Calculated properties

## SrPdO3 [P63/mmc]
vdW-DF3-opt1 results
reciprocal of the direction-averaged inverse hole effective mass: 2.113 m_0

## CaLiAs [P-6m2]
SCAN+rVV10 results
reciprocal of the direction-averaged inverse hole effective mass: 0.734 m_0

## SeO3 [Cmcm], pressure: 2 GPa
rev-vdW-DF2 results
remark: doubtful
reciprocal of the direction-averaged inverse hole effective mass: 2.409 m_0

## Na2LiWO3H3 [R3]
HSE06 results
remark: doubtful
reciprocal of the direction-averaged inverse hole effective mass: 8.176 m_0

## HfO2 [P42/nmc], [110] axis strained uniaxially by +1.6%
AK13 results
remark: doubtful
reciprocal of the direction-averaged inverse hole effective mass: 1.700 m_0

## CO2 [R-3c], pressure: 2 GPa
LDA results
remark: doubtful
reciprocal of the direction-averaged inverse hole effective mass: 4.107 m_0

## C4H5IN2O [P-1]
N12 results
reciprocal of the direction-averaged inverse hole effective mass: 3.200 m_0

## Ag3AsS4 [Pmn21], -1% biaxial strain in the (100) plane
r²SCAN results
reciprocal of the direction-averaged inverse hole effective mass: 0.447 m_0
E(ε) − E(0): 1.083 meV atom⁻¹
half-trace of the in-plane stress tensor (compression negative): -0.735 GPa

## CdZrSi2O7 [C2], [100] axis strained uniaxially by -4.5%
PBEsol results
remark: doubtful
reciprocal of the direction-averaged inverse hole effective mass: 1.936 m_0

## Cd2LuSbO6 [C2/m]
AM05 results
remark: doubtful
reciprocal of the direction-averaged inverse hole effective mass: 2.419 m_0

## SiI3 [R-3]
PBEsol+D3 results
reciprocal of the direction-averaged inverse hole effective mass: 1.135 m_0

## BaCaAl4Se4Te4 [C222], [010] axis strained uniaxially by +1.5%
EV93 results
reciprocal of the direction-averaged inverse hole effective mass: 0.688 m_0

## AgC2N3 [Cmcm]
r2SCAN+D3(BJ) results
remark: doubtful
reciprocal of the direction-averaged inverse hole effective mass: 1.097 m_0

## Bi6SeTe8 [P3m1]
rev-vdW-DF2 results
remark: doubtful: the gap is so narrow that the bands may be inverted
reciprocal of the direction-averaged inverse hole effective mass: 0.104 m_0

## AlB4N5 [I-4], +3% uniaxial strain along [001], other dimensions held
TASK results
reciprocal of the direction-averaged inverse hole effective mass: 0.563 m_0

## LiGeP [R3m]
r²SCAN results
reciprocal of the direction-averaged inverse hole effective mass: 0.458 m_0